PBE gives WVSTe₃ (space group P3m1) (remark: doubtful) a DOS within ~0.2 eV of E_F of 0.137 states/eV per atom and a spin polarization near the Fermi level of -41.14 %.
PBE predicts that CoAg2Cu (space group Ama2) (+1% uniaxial strain along [010]) has a DOS within ~0.2 eV of E_F of 0.737 states/eV per atom, a spin polarization near the Fermi level of -57.20 % and a highest spin moment of any atom of 1.600 μ_B.